Computed values

When K6AmO6 (R-3) is calculated with r²SCAN, the onset of opposite-spin states below the top of the valence band is 0.99 eV and the spin splitting between the conduction band edges is 1.55 eV.
When AcRhH$_{6}$ (R$\bar{3}$m) is calculated with r²SCAN, the compression modulus is 65 GPa.